Simulation summary

Calculations on an O atom (bonded to 3 In and 1 Ga; 3.42 Å from the defect) at an O vacancy holding one H (charge +1; as H on metal; the missing O was bonded to 2 In, 1 Ga and 1 Zn; nearest metals In at 2.1 Å, Zn at 2.2 Å, Ga at 2.2 Å, In at 2.8 Å and Ga at 3.3 Å) in amorphous InGaZnO4 (cooled at 3 K/ps) with r²SCAN (remark: such values missed their lab check; a learned potential made the glass; includes a lasting rearrangement of the glass) yield a quadrupole coupling C_Q of ¹⁷O of -2.63 MHz and a field-gradient asymmetry η of 0.55.
Calculations on an O atom (bonded to 4 In at 2.11 to 2.30 Å) (the lower in coupling of 2 such) in a-In$_{2}$O$_{3}$ (pristine, quenched model 3) with HSE06 on r2SCAN geometries (remark: such values missed their lab check; a learned potential made the glass) yield a quadrupole coupling C_Q of ¹⁷O of 2.37 MHz.
Calculations on an O atom (bonded to 1 In and 2 Ga; 3.95 Å from the defect) at interstitial H (charge +1; as a hydroxyl; nearest metals Ga at 2.5 Å, Ga at 2.6 Å, In at 2.9 Å, In at 3.3 Å and Zn at 3.5 Å) in amorphous phase of In-Ga-Zn-O with 1:3:2 cation stoichiometry with HSE06 on r2SCAN geometries (remark: such values missed their lab check; a learned potential made the glass) yield a quadrupole coupling C_Q of ¹⁷O of 5.36 MHz.
Calculations on an O atom (bonded to 2 Ga and 2 Zn; 3.51 Å from the defect) at an O vacancy holding one H (charge -1; as H on metal; the missing O was bonded to 2 Ga and 2 Zn; nearest metals Ga at 1.1 Å, Ga at 1.7 Å, Zn at 2.5 Å, Ga at 3.2 Å and Zn at 3.4 Å) in amorphous Ga-Zn oxide (Ga:Zn = 2:1) with HSE06 on r2SCAN geometries (remark: such values missed their lab check; a learned potential made the glass; metals trap two of the electrons, and in HSE06 such forms are almost never as stable as charge +1; includes a lasting rearrangement of the glass; the sign means little, as η is near 1) yield a quadrupole coupling C_Q of ¹⁷O of -2.51 MHz.